Mn₃Co₄Al (space group I4/mmm), (211) face by DFT-r2SCAN -> surface energy 2.40 J/m²
Al₃TaN₄ (space group P6₃mc), (112̄2) face by DFT-r2SCAN (remark: may be polar) -> surface energy 2.18 J/m²
CaBiReO₆ (space group P2₁) by DFT-r2SCAN -> volume 15.2 Å³ per atom
MgGa₂SiP₄ (space group I4̄) by DFT-r2SCAN -> volume 20.6 Å³ per atom
Na2Ge2O3 (space group I213) by DFT-r2SCAN -> bulk modulus 43 GPa
Nb₂IF₄ (space group Im3̄m) by r2SCAN+rVV10 -> volume 21.6 Å³ per atom
Mn₂Al₃Si (space group P4mm) by DFT-r2SCAN -> bulk modulus 139 GPa
AcSn₃ (space group I4/mmm), (100) face by DFT-r2SCAN -> work function 3.75 eV
KClF (space group I4/mmm) by DFT-r2SCAN -> mean surface energy of the equilibrium shape 0.18 J/m², share of the equilibrium shape on its main form of face 50 %, flatness of the equilibrium shape 1, elongation of the equilibrium shape 1.32, sphericity of the equilibrium shape 0.86, formation energy of a 5 nm particle -1.982 eV per atom
Cu₇Sb₂Te₂ (space group P4mm), (001) face by DFT-r2SCAN -> surface energy 0.24 J/m²
Sc₃Ag₂Zn₂ (space group Immm), (114) face by DFT-r2SCAN -> work function 3.47 eV
IrB (iridium monoboride) (space group P6̄m2) by DFT-r2SCAN -> net magnetic moment 0.00 μB per atom
Ir₂Si (space group R3̄m), (112̄0) face by DFT-r2SCAN -> surface energy 1.52 J/m²
La3Zn3As3N2 (space group Pmmn) by r2SCAN+rVV10 -> net magnetic moment 0.00 μB per atom
Na4Ag4GaAl7O16 (space group P1), (10-1) surface by DFT-r2SCAN -> surface energy 1.33 J/m²
MgAg₆In (space group P4/mmm), (201) face by BEEF-vdW, on RPBE's structures -> adsorption energy of H by BEEF-vdW 0.30 eV, adsorption energy of Cl by BEEF-vdW -1.29 eV, adsorption energy of H less that of Cl by BEEF-vdW 1.59 eV
GdTi₄C₂O₄ (space group Cmc2₁) by DFT-r2SCAN -> shear modulus 141 GPa, Young's modulus 345 GPa
Pr₂PdSn₆ (space group Cmmm), (131) face by DFT-r2SCAN -> surface energy 0.82 J/m²
Ti2Ge (space group I4/mmm) by DFT-r2SCAN -> calculated band gap 0.00 eV
LiScAg₂ (space group Fm3̄m), (110) face by DFT-r2SCAN -> work function 3.45 eV
BiTaO4 (space group Pnna) by r2SCAN (on a learned potential's structures, which DFT didn't relax again where its forces were small, with any size correction from that potential's own relaxations) (remark: here with no correction for the supercell's size) -> migration barrier for O by vacancies in all three directions 0.87 eV
Ra₂Ba₂O(O₂)₃ (space group Cmmm) by DFT-HSE06 -> calculated band gap 3.70 eV
PrAl2Si2 (space group P-3m1) by DFT-r2SCAN -> volume 21.3 Å³ per atom
B2 IrAl (space group Pm3̄m), (110) face by RPBE -> adsorption energy of Cl by RPBE -0.71 eV